Calculated properties

AgCu2AuSn2 in I4mm by PET-MAD-S 1.6 (machine-learned potential) (remark: without LO-TO splitting) => maximum zone-center phonon frequency (no LO-TO splitting) 178 1/cm